D019 Ti3Ga in P63/mmc (+1.5% uniaxial strain along [11-20]) was studied in PBEsol, where its energy relative to the unstrained cell equals 1.138 meV/atom and its uniaxial stress, positive in tension equals 1.798 GPa.